First-principles data

Crystal; Symmetry; Method; Atomic volume [Å³ per atom]
InSc2Ni; P4/mmm; BEEF-vdW; 19